Calculated properties

An Ir atom occupying a Si lattice site in C40 CrSi2 (1 out of 18) was studied in HSE06, where its computed width of the largest electronic gap close to EF equals 0.404 eV and its computed gap between the highest occupied and lowest unoccupied levels equals 0.000 eV. In the lab, undoped CrSi2 (C40 hexagonal, P6222) shows a band gap of 0.35 eV (indirect).
A Cd atom occupying an In lattice site (site 1 of 2) in monoclinic ordered In0.6Ga0.4P0.4Sb0.6 [C2] (1 out of 9) was studied in HSE06, where its computed width of the largest electronic gap close to EF equals 0.768 eV and its computed gap between the highest occupied and lowest unoccupied levels equals 0.000 eV.
orthorhombic HfGeO4 [Cmmm] was studied in HSE06@PBE, where its computed width of the largest electronic gap close to EF equals 3.436 eV and its computed gap between the highest occupied and lowest unoccupied levels equals 3.436 eV.
A Na atom occupying an Ag lattice site in chalcopyrite AgGaSe2 [I-42d] (1 out of 10) was studied in LDA, where its computed width of the largest electronic gap close to EF equals 0.417 eV and its computed gap between the highest occupied and lowest unoccupied levels equals 0.417 eV. In the lab, undoped AgGaSe2 (I-42d) shows a band gap of 1.83 eV.